Calculated properties

With r2SCAN+rVV10, we obtain for the reaction C4H10O3P* + H2 → BuPO3H2 + H* at a full inhibitor layer of butylphosphonic acid (bound by BuPO3H2 + OH* → PC4H10O3* + H2O; 0.7 per nm²) on methylated amorphous SiO2 (a model of SiOCH), with 2.8 Si-CH3 and 1.4 OH per nm² (1.45 nm² cell) (remark: one patch of a glass that a learned potential made; the slab may have a lower form) a transition-state Bader charge of the reacting Si atom of 3.30 e.
With B2GP-PLYP-D3(BJ)//ωB97X-D3(BJ), we obtain for the gas-phase dissociative electron attachment e⁻ + SnH2I → SnHI + H⁻ (remark: not checked against measurements) a minimum energy thermochemically required for the reaction at 0 K of 0.98 eV.
With HSE06 + one-dimensional multiphonon theory, we obtain for a substitutional Sb atom next to a substitutional Au atom in silicon (Si) (net magnetization 2 μB (q = 0), 1 μB (q = -1)) (remark: the spin is unsure; from an extrapolated curve; other routes probably dominate; such values missed their lab check badly, and real capture can be far faster) a direct multiphonon-emission cross section for valence-band hole capture at room temperature, q = -1 of 4.9e-21 cm², a direct multiphonon-emission cross section for valence-band hole capture at 450 K, q = -1 of 5.7e-19 cm², a direct multiphonon rate coefficient for hole capture at room temperature into the defect with initial charge q = -1 of 7.6e-14 cm³/s and a local Arrhenius activation energy of the cross-section for capturing a hole at charge -1, near 300 K of 0.34 eV.
Calculations on a neutral Ge atom on Ga's site in clean GaN(0001) with a 2×2 Ga-adatom reconstruction (1.05 nm² slab cell) with r2SCAN+rVV10 (remark: this method missed its lab check; the polar slab has an unscreened field) yield a segregation energy from the fifth atomic layer to an adatom's place (negative if favourable) of -1.92 eV, a segregation energy from the fifth atomic layer to the top atomic layer (a site that bears an adatom) (negative if favourable) of -1.23 eV, a segregation energy from the fifth atomic layer to the top atomic layer (a threefold site) (negative if favourable) of -0.83 eV and a third-atomic-layer segregation energy referenced to the fifth atomic layer (negative if exothermic) of -0.45 eV.